* amorphous InGaZnO4, O atom (neighbours Ga at 1.86 Å (which has 4 O), Zn at 1.95 Å (4 O), In at 2.13 Å (6 O); 1.99 Å from the defect) at an O vacancy (charge +2; the missing O was bonded to 2 Ga and 1 Zn; nearest metals Ga at 2.1 Å, Zn at 2.2 Å, Ga at 2.6 Å, Zn at 3.0 Å and In at 3.2 Å), 1 eV broadening, energy scale calibrated to ZnO's measured peak: LAK with a full core hole on r2SCAN geometries (remark: such values missed their lab check; a learned potential made the glass) onset of the O K-edge absorption (where the cross-section reaches 0.25 Mb) 531.62 eV, centroid of the O K-edge absorption (over 528 to 548 eV) 538.29 eV, peak energy of the O K-edge absorption (1st of 4 peaks) 533.2 eV, peak energy of the O K-edge absorption (2nd of 4 peaks) 535.4 eV, peak energy of the O K-edge absorption (3rd of 4 peaks) 539.1 eV, peak energy of the O K-edge absorption (4th of 4 peaks) 541.6 eV